Simulation summary

Task: estimate the rVV10 result for InB2N2P [P3m1].
Answer: softest optical mode frequency at q = 0 (negative if unstable) -68.61 1/cm

Task: estimate the DFT-HSE06 result for Mn2Fe2HfZrSi4 [C222].
Answer: total magnetic moment per atom 1.17 μB/atom

Task: estimate the DFT-PBEsol result for Ga4PN2Sb [R3m].
Answer: volume 16.9 A^3/atom

Task: estimate the LAK result for Zn2ZrO4 [Pbam] (remark: doubtful: it includes the strain energy of another functional's geometry).
Answer: enthalpy of formation -2.57 eV atom⁻¹

Task: estimate the DFT-r2SCAN result for L12 Ni3Ge [Pm-3m] (+1.6% uniaxial strain along [111]).
Answer: DOS within ~0.2 eV of E_F 0.589 states/eV per atom, mean magnitude of the group velocity on the Fermi surface 1.512 10⁵ m/s, strain energy E_s 2.608 meV/atom and uniaxial tensile stress (negative in compression) 4.642 GPa

Q: What does RS-DDH give for Cs2TeO4 [I4/mmm] (on the lattice of Rb2TeO4)?
A: The calculated direct band gap is 4.449 eV.

Task: estimate the HISS result for ZnMoO4 [C2/c].
Answer: softest optical mode frequency at q = 0 (negative if unstable) -65.64 1/cm

Task: estimate the DFT-r2SCAN result for chalcopyrite Ga0.5Al0.5As.
Answer: softest optical mode frequency at q = 0 (negative if unstable) 91.07 1/cm, directionally averaged lattice thermal conductivity κ_L at 300 K 39.27 W/m·K, lattice thermal conductivity perpendicular to the c axis at 300 K 39.24 W/m·K and κ_l,avg (300 K, no isotope scattering) 39.83 W/m·K
Experimentally, Ga0.5Al0.5As (alloy, F-43m) has a thermal conductivity of 11 W/(m K) (alloy).

Q: What does MACE-MPA-0 (machine-learned potential) give for Ba2SnPbO6 [C2/m]?
A: The volume is 15.5 A^3/atom.

Task: estimate the PET-MAD-S 1.6 (machine-learned potential) result for In2AlGaSe4 [I-42m] (on the lattice of In2AlGaTe4) (remark: without LO-TO splitting).
Answer: ω_max(Γ) 346 1/cm

Q: What does r2SCAN+rVV10 give for Co4AlIn2Ge [Pmmm]?
A: The DOS within ~0.2 eV of E_F is 0.404 states/eV per atom, the spin polarization P close to the Fermi level is 4.10 % and the largest single-site spin moment (m_max) is 0.884 μ_B.

Task: estimate the PET-OMAD-S (machine-learned potential) result for Ir2PdZn3 [Cmmm].
Answer: softest optical mode frequency at q = 0 (negative if unstable) 51.29 1/cm